DFT results

r2SCAN+D3(BJ) gives C2H9N4O4P (space group Cc, No. 9) an E_form of -0.80 eV atom⁻¹.
DFT (PBEsol) gives NaLiSnF6 (space group P312, No. 149) an E_form of -2.71 eV atom⁻¹.
DFT (r2SCAN) predicts that Cd2Zn4S5Se (space group P3m1, No. 156) has an E_form of -0.86 eV atom⁻¹.
DFT (PBEsol) predicts that Li2MnCl4 (space group I-4) has an E_form of -1.48 eV atom⁻¹.
PET-OMat-S (machine-learned potential) gives Al6AsSb5 (space group Pmm2) an E_form of -0.19 eV atom⁻¹.
DFT (PBEsol) predicts that Ba2ScBiPb2O9 (space group Cmmm) has an E_form of -1.92 eV atom⁻¹.
hybrid DFT (HSE06) gives MnRh (space group Pm-3m) (remark: doubtful: it includes the strain energy of another functional's geometry) an E_form of -0.46 eV atom⁻¹.
r2SCAN+SOC gives In5AlAs4Sb2 (space group P3m1, No. 156) an E_form of -0.33 eV atom⁻¹.
SevenNet-0 (machine-learned potential) gives Y2ScIrAl3Sn2 (space group Amm2, No. 38) an E_form of -0.77 eV atom⁻¹.
DFT (r2SCAN) gives ZrCd2 (space group I4_1/amd, No. 141) an E_form of -0.11 eV atom⁻¹.
OFR2 gives TaIr (space group Cmcm, No. 63) an E_form of -0.59 eV atom⁻¹.
PET-MAD-S 1.6 (machine-learned potential) gives Sc4IrCu3 (space group I4/mmm) (I4/mmm order with 50% unlike pairs) an E_form of -0.50 eV atom⁻¹.
SCAN gives BaPbTe2 (space group P4/mmm) an E_form of -1.17 eV atom⁻¹.
hybrid DFT (HSE06) gives Mg3HgZn4Te8 (space group P3m1, No. 156) an E_form of -0.71 eV atom⁻¹.
r2SCAN+rVV10 gives MnAu6Ag2 (space group C2/m, No. 12) (remark: doubtful: it includes the strain energy of another functional's geometry) an E_form of -0.14 eV atom⁻¹.
hybrid DFT (HSE06) predicts that NbPSe (space group P4/nmm, No. 129) has an E_form of -0.70 eV atom⁻¹.
DFT-LDA gives KLaZr2O6 (space group P4/mmm, No. 123) (remark: doubtful: it includes the strain energy of another functional's geometry) an E_form of -3.56 eV atom⁻¹.
DFT-LDA gives Zr3PtNiAgAl3 (space group P-62m, No. 189) (remark: doubtful: it includes the strain energy of another functional's geometry) an E_form of -0.69 eV atom⁻¹.
hybrid DFT (HSE06) predicts that LaIrSi2 (space group Cmcm, No. 63) (remark: doubtful: it includes the strain energy of another functional's geometry) has an E_form of -1.06 eV atom⁻¹.
MS-B86bl predicts that VW (space group R-3m) has an E_form of 0.27 eV atom⁻¹.
DFT (PBEsol) gives Ti6ScInN2 (space group P4/mmm, No. 123) an E_form of -0.89 eV atom⁻¹.
PET-OMat-S (machine-learned potential) gives LuScSi (space group I4/mmm, No. 139) an E_form of -0.62 eV atom⁻¹.
DFT (r2SCAN) gives Pb3Zn4S7 (space group Cm, No. 8) an E_form of -0.73 eV atom⁻¹.
rev-vdW-DF2 gives SiSSe (space group Pmm2, No. 25) (remark: doubtful: it relaxed to a cell whose proportions differ from the given one's by over 8%) an E_form of -0.50 eV atom⁻¹.
SevenNet-l3i5 (machine-learned potential) predicts that Al4CN2S (space group I-42m) has an E_form of -0.90 eV atom⁻¹.
hybrid DFT (HSE06) predicts that Mo2GaC (space group R3m, No. 160) (remark: doubtful: it includes the strain energy of another functional's geometry) has an E_form of -0.14 eV atom⁻¹.
DFT (PBEsol) predicts that TiMnO4 (space group P2_1/c, No. 14) has an E_form of -2.44 eV atom⁻¹.
WC predicts that Fe3Mn2 (space group I4/mmm, No. 139) (remark: doubtful: it includes the strain energy of another functional's geometry) has an E_form of 0.05 eV atom⁻¹.
MS-B86bl gives ZnNi5 (space group R32, No. 155) (remark: doubtful: it includes the strain energy of another functional's geometry) an E_form of -0.03 eV atom⁻¹.
HSE06+D3(BJ) predicts that C6H4BrN3 (space group Fdd2, No. 43) has an E_form of 0.14 eV atom⁻¹.
PET-OMat-S (machine-learned potential) gives Mg3HfSe2Br6 (space group P2_1/c, No. 14) an E_form of -1.36 eV atom⁻¹.
DFT (PBEsol) predicts that Ti3Cr2C2N3 (space group R3m, No. 160) has an E_form of -1.02 eV atom⁻¹.